{"formula": "non-crystalline HfO2 carrying 6.7 OH per nm² of surface", "case": "C atom (bonded to O and 2 C, and to O of the surface) of intact adsorbed hexafluoroacetylacetone (enol), adsorbed at an areal density of 0.84/nm²", "xc": "r²SCAN+rVV10", "remark": "one small patch, and a learned potential made the glass; at best metastable, as a reacted form is lower; a bond of the surface opens", "bonded C–O distance [Å]": 1.43, "shortest C-C bond distance [Å]": 1.49, "longest C–C bond length [Å]": 1.54, "carbon–oxygen bond distance to the surface [Å]": 1.39, "z coordinate relative to the highest non-hydrogen atom of the slab without adsorbate [Å]": -0.6}
{"formula": "low quartz (SiO2)", "case": "(Na_i–C_Si) defect complex, charge state 0, C1 symmetry", "xc": "DFT (r2SCAN)", "defect bond length d_C-O (shortest) [Å]": 1.325, "total spin magnetic moment [Bohr magnetons]": 1}